Calculated properties

formula  system  functional  quadrupole coupling eQVzz/h of ⁶⁹Ga [MHz]  net spin on the atom (in its Voronoi cell) [electrons]
hexagonal gallium(III) nitride  Fe atom occupying a Ga lattice site, charge 0, spin 5/2, about C3v symmetry, nucleus: Ga with 4 N at 1.95 Å, 3.18 Å from the atom with the most spin, mean of 3 alike  DD-PBE0 on HSE06 geometries  2.25  0.009